Simulation summary

According to RPA, on RPBE's structures, BeRu2Ge(110) in Fm-3m, no. 225 has an adsorption energy of CO in the random phase approximation of -1.68 eV. At the RPA, on RPBE's structures level, VO(010) in Pmmn, no. 59 (sites: 1) shows an adsorption energy of CO in the random phase approximation of -1.20 eV, an adsorption energy of H2O in the random phase approximation of -0.79 eV and an E_ads(CO) − E_ads(H2O) (RPA) of -0.41 eV. At the RPA, on RPBE's structures level, ZrScCN(10-14) in R3m, no. 160 shows an adsorption energy of CO in the random phase approximation of -1.37 eV. According to RPA, on RPBE's structures, ZnNi3Ho4(001) in Pmm2, no. 25 has an adsorption energy of CO in the random phase approximation of -1.56 eV. According to RPA, on RPBE's structures, Al2Pt2Y(001) in P4/nmm, no. 129 (sites: 2) has an adsorption energy of CO in the random phase approximation of -1.21 eV. According to RPA, on RPBE's structures, ZnPdCa2(0001) in R3m, no. 160 has an adsorption energy of CO in the random phase approximation of -0.44 eV. At the RPA, on RPBE's structures level, GaIrMg(101) in I212121, no. 24 shows an adsorption energy of CO in the random phase approximation of -1.31 eV. According to RPA, on RPBE's structures, Al5Rh6Hf(010) in Cmmm, no. 65 has an adsorption energy of CO in the random phase approximation of -1.34 eV. According to RPA, on RPBE's structures, Os2NdGeC(110) in Cmcm, no. 63 has an adsorption energy of CO in the random phase approximation of -2.41 eV. At the RPA, on RPBE's structures level, the (001) surface of NdGaSb2 in I-42d (sites: 1) shows an adsorption energy of CO in the random phase approximation of -1.06 eV. At the RPA, on RPBE's structures level, Al2Ni7Mg2Pr(0001) in R-3m, no. 166 (sites: 2) shows an adsorption energy of CO in the random phase approximation of -1.56 eV. At the RPA, on RPBE's structures level, the (001) surface of Hf2Zr2N3 in C2/m shows an adsorption energy of CO in the random phase approximation of -2.57 eV. At the RPA, on RPBE's structures level, the (0001) surface of Sr2Rh3Cu in R-3m shows an adsorption energy of CO in the random phase approximation of -2.84 eV. According to RPA, on RPBE's structures, IrNiSr(011) in Imma, no. 74 has an adsorption energy of CO in the random phase approximation of -2.59 eV. According to RPA, on RPBE's structures, the (001) surface of Tb2NiIr in P21/m has an adsorption energy of CO in the random phase approximation of -1.68 eV. At the RPA, on RPBE's structures level, the (110) surface of W7Mo in Im-3m (sites: 2) shows an adsorption energy of CO in the random phase approximation of -1.61 eV. At the RPA, on RPBE's structures level, In3Ir2(11-20) in P-3m1, no. 164 shows an adsorption energy of CO in the random phase approximation of -1.84 eV. At the RPA, on RPBE's structures level, the (0001) surface of Ta4AlC3 in P63/mmc shows an adsorption energy of CO in the random phase approximation of -1.71 eV. According to RPA, on RPBE's structures, the (110) surface of YNi2 in Fd-3m (sites: 1) has an adsorption energy of CO in the random phase approximation of -2.53 eV. According to RPA, on RPBE's structures, RhMgSi(010) in Pnma, no. 62 (sites: 2) has an adsorption energy of CO in the random phase approximation of -1.13 eV. According to RPA, on RPBE's structures, CaSrSb(001) in I4/mmm, no. 139 has an adsorption energy of CO in the random phase approximation of -0.16 eV. According to RPA, on RPBE's structures, GaCuY(010) in Pnma, no. 62 (sites: 2) has an adsorption energy of CO in the random phase approximation of -0.96 eV. According to RPA, on RPBE's structures, InRh3Mg3(10-11) in R-3m, no. 166 has an adsorption energy of CO in the random phase approximation of -2.03 eV. According to RPA, on RPBE's structures, NiMgTb(010) in Cmcm, no. 63 has an adsorption energy of CO in the random phase approximation of -1.73 eV.